CH2CH* → C2H2* + H* on Ru(0001) / r2SCAN+rVV10//rev-vdW-DF2 (remark: the same calculation in rev-vdW-DF2 missed its lab check) / activation energy from the adsorbed reactant 0.41 eV
CCCHCHCC* → CCCHCCC* + H* on Mo(321) / r2SCAN+rVV10//rev-vdW-DF2 (remark: the same calculation in rev-vdW-DF2 missed its lab check) / activation energy from the adsorbed reactant 1.02 eV